Computed values

Ta-Ag compound Ta$_{3}$Ag$_{2}$ in I4/mmm, (110) surface, 4.7 Å slab by r²SCAN (remark: doubtful) -> DOS within ~0.2 eV of E$_{F}$ 0.681 states/eV per atom
RbTlI$_{2}$ (rubidium thallium iodide) in R$\bar{3}$m, (10$\bar{1}$0) surface, 5.8 Å slab by r²SCAN -> average nearest-neighbor distance 3.318 Å, separation of the closest pair of atoms 3.087 Å
Nb-Ir compound NbIr in P2$_{1}$/m by r²SCAN -> DOS within ~0.2 eV of E$_{F}$ 0.626 states/eV per atom, ⟨v$_{F}$⟩ 5.177 10⁵ m/s
Ga$_{2}$O$_{3}$ (gallium oxide) in Pbcn, (100) surface, 3.7 Å slab by PBEsol -> calculated energy gap 1.88 eV; vs lab value: bulk Ga2O3 (β, C2/m): optical gap 4.7 eV (single crystal, (100) face, UV transmission)
Pd-Ag-Sn compound Pd$_{12}$AgSn$_{3}$ in P4/mmm, Cd at the Sn position (site 1 of 2), site fraction 1/6 by r²SCAN -> a 4.029 Å, c-axis length 15.63 Å, average distance from the dopant site to its 12 nearest neighbors 2.843 Å, change in average atomic volume -0.181 %
Ga$_{4}$P$_{3}$As in Cmc2$_{1}$ by EV93 -> calculated max. energy gap near E$_{F}$ 1.569 eV, calculated E$_{gap}$ (HOMO-LUMO) 1.569 eV; vs lab value: GaP0.75As0.25 (alloy, F-43m): band gap 2.12 eV (300 K, indirect, single-crystal epitaxial film, optical measurement)
Be2CdZn2Se5 in R3m, neutral Se interstitial, 40-atom cell by r²SCAN -> maximum displacement of a host atom from its unrelaxed position 1.015 Å
BaLaMn$_{2}$S$_{5}$ (barium lanthanum manganese sulfide) in P4/mmm, I at the S position (site 2 of 2), site fraction 1/20 by PBEsol (remark: not the ground state) -> substitution energy E$_{sub}$ 1.18 eV